DFT results

formula & case & theory & remark & result \\
\hline
gaseous SeH(SH)⁺ & doublet, cation of: hydrido(sulfanyl)selenium & ωB97X-D3(BJ) & - & central atom–ligand distance d(Se–H) 1.474 angstrom; selenium–sulfur distance 2.114 angstrom; H–Se–S interatomic angle 92 deg \\
gaseous SeH⁺ & triplet, cation of: selenium monohydride & ωB97X-D3(BJ) & - & selenium–hydrogen distance 1.485 angstrom \\
gaseous SeH(NEtMe)⁺ & doublet, cation of: (ethylmethylamido)hydridoselenium & ωB97X-D3(BJ) & the ion is at best metastable & central atom–ligand distance d(Se–H) 1.470 angstrom; selenium–nitrogen distance 1.781 angstrom; H–Se–N interatomic angle 94 deg \\
gaseous SeH(SMe)⁻ & doublet, anion of: hydrido(methanethiolato)selenium & ωB97X-D3(BJ) & - & central atom–ligand distance d(Se–H) 1.464 angstrom; selenium–sulfur distance 2.820 angstrom; H–Se–S interatomic angle 87 deg \\
gaseous SeHI & - & PBE0-D3(BJ) & - & Se-H bond distance, center to ligand 1.468 angstrom; Se-I bond distance, center to ligand 2.505 angstrom; q_IAO of the central Se -0.08 e; q(Se) of the central atom from Bader analysis 0.11 e \\
gaseous SeHMe⁺ & doublet, cation of: hydrido(methyl)selenium & ωB97X-D3(BJ) & - & central atom–ligand distance d(Se–H) 1.476 angstrom; selenium–carbon distance 1.917 angstrom; C–Se–H interatomic angle 96 deg \\
gaseous SeH⁻ & singlet, anion of: selenium monohydride & ωB97X-D3(BJ) & - & selenium–hydrogen distance 1.470 angstrom \\
gaseous SeH(tBu)⁺ & doublet, cation of: (tert-butyl)hydridoselenium & ωB97X-D3(BJ) & - & central atom–ligand distance d(Se–H) 1.477 angstrom; central atom–ligand distance d(Se–C) 1.977 angstrom; C–Se–H interatomic angle 97 deg \\
gaseous SeH(OEt)⁻ & doublet, anion of: ethoxohydridoselenium & ωB97X-D3(BJ) & - & central atom–ligand distance d(Se–H) 1.462 angstrom; selenium–oxygen distance 2.435 angstrom; H–Se–O interatomic angle 81 deg \\